Simulation summary

- a shorted capacitor of polar (Pca21) Hf0.5Zr0.5O2 (001) between Mo(110) electrodes, 8 cation planes thick, ordered alloy, bcc Mo strained to fit the film, abrupt single-domain model, polarization counted from cubic fluorite, with 1/2 N added for each outermost cation at its top interface, polarized away from the top interface: RPBE on r2SCAN+rVV10 geometries (remark: not checked against measurements) Δ(E_CBM − EF) at the top interface relative to the stoichiometric termination -0.12 eV
- amorphous InGaZnO4 (cooled at 3 K/ps), O atom (bonded to 2 Ga and 1 Zn; 2.69 Å from the defect) at an O vacancy (charge +2; the missing O was bonded to 1 In, 1 Ga and 2 Zn; nearest metals Zn at 2.1 Å, Zn at 2.2 Å, Ga at 2.2 Å, In at 2.3 Å and Ga at 2.9 Å): HSE06 on r2SCAN geometries (remark: such values missed their lab check; a learned potential made the glass) ¹⁷O quadrupole coupling constant (C_Q) 5.19 MHz
- a single Mo adatom on one layer of pseudomorphic Cu on Co(0001): RPBE (remark: the added element's arrangement is assumed) shortest distance to an Cu atom at the most stable adsorption site 2.57 Å, adsorption height at the most stable site, measured from the clean surface's topmost atom 2.11 Å, q_Bader at the most stable adsorption site 0.39 e, absolute value of the Hirshfeld-projected spin moment on the adatom, most stable site 4.05 μB
- CH3Cl/IrSi(011), Si-terminated, axes b < a < c: rev-vdW-DF2 (remark: this method missed its lab check on binding energies) adsorption free energy in the harmonic approximation at 200 °C and 10 Pa 0.59 eV, adsorption free energy in the harmonic approximation at 300 °C and 10 Pa 0.80 eV, adsorption free energy in the harmonic approximation at 400 °C and 10 Pa 1.00 eV